α-cristobalite SiO$_{2}$(101) at a single-silanol coverage of 4.9 groups/nm², etch step (*O)SiCl3 + HCl(g) + H2O(g) → *OH + H2O(g) + SiCl4(g) (HCl breaking the last Si-O back bond, with H2O as the proton's relay; once the site has reacted with 2 HCl), 1.63 nm² cell | r2SCAN+rVV10 (remark: a proton is already shared or passed in the adsorbed state; other bonds change too) | ZPE correction to the coadsorption energy of both molecules before reaction: 0.29 eV